Calculated properties

crystal  case  theory  remark  result
am-HfO2 with a surface OH concentration of 6.7 per nm²  Hf atom (in C6H16HfN2; bonded to 2 N, and to 3 O of the surface) of the adsorbed product of the step O-H* + O-Hf(NEtMe)3* → (O)2Hf(NEtMe)2* + HNEtMe (earlier: Hf(NEtMe)4 binds at O-H and loses NEtMe as HNEtMe), θ = 0.84 nm⁻²  PBEsol ΔSCF on r2SCAN+rVV10 geometries  its lab check passed, but had no case like this; one small patch, and a learned potential made the glass; the product may have lower forms; less sure for a transition metal in a compound  core-level Hf 4f7/2 binding-energy shift (relative to the substrate's own line) -0.35 eV
Ru(0001) with a quarter monolayer of atomic oxygen adsorbed at hcp hollows in a (2×2) arrangement  Hf atom (bonded to O and 11 C, and to O of the surface) of intact adsorbed Hf(MeCp)2Me(OMe), θ = 0.57 nm⁻²  PBEsol ΔSCF on r2SCAN+rVV10 geometries  not checked against measurements; at best metastable, as a reacted form is lower; less sure for a transition metal in a compound  core-level Hf 4f7/2 binding-energy shift (relative to Hf bonded to O and 11 C in gaseous Hf(MeCp)2Me(OMe), after adding the adsorbate-free surface's work function) 0.30 eV